formula	symmetry	theory	heat of formation [eV atom⁻¹]
HfZn2Zr2	P4/mbm, tetragonal	DFT (r2SCAN)	-0.18
Ge2Ir2Sr	I4/mmm, tetragonal	DFT (r2SCAN)	-0.72
Rh2SbAs	P21/m	DFT (r2SCAN)	-0.50
Pd2AgAs	Cmcm	DFT (r2SCAN)	-0.24
C7H7Cl2CuNO	P-1, triclinic	r2SCAN+rVV10	-0.27
LaN6Y5	C2/m, monoclinic	DFT (r2SCAN)	-1.85
BaCoSi2	Pmmn, orthorhombic	DFT (r2SCAN)	-0.46
Ga4NiRhY2	Amm2, orthorhombic	DFT (r2SCAN)	-0.77
Cs3IrK2O6	C2/m, monoclinic	DFT (r2SCAN)	-1.30
Ag2AlAuF6	C2/m, monoclinic	DFT (r2SCAN)	-2.17
F6K2Pu	Immm, orthorhombic	r2SCAN+U	-3.60
C15H9BrClF4IO3	P-1, triclinic	r2SCAN+rVV10	-0.40